PbLaO2I (Cmcm) was studied in DFT-HSE06, where its computed band gap Eg equals 3.7 eV. PrPt4B (P6/mmm) was studied in DFT-PBEsol, where its Eg (PBEsol, f bands excluded, Hubbard-I valence) equals 0.0 eV. BiHgO2Br (P2_1/m) was studied in r2SCAN+D4, where its effective mass of electrons equals 0.83 m_0. Cd2OF2 (Cc) was studied in the Wannier-Mott model (on r2SCAN's masses and permittivity), where its Wannier–Mott exciton Rydberg energy Ry* equals 0.318 eV and its exciton Bohr radius (Wannier-Mott model) equals 6.7 angstrom. CdAs (Pbca) was studied in r2SCAN+rVV10, where its computed band gap Eg equals 0.4 eV. Within r2SCAN+rVV10, Rb3AlCl6 (Fm-3m) is found to have a net spin moment of 0.0 μ_B/atom. ZrCuGeSb (P4/nmm) was studied in DFT-PBE, where its ΔHf equals -0.4 eV/atom. MoCu2Ga4 (I4/mmm) was studied in linear response in PBEsol, where its λe-ph equals 0.38.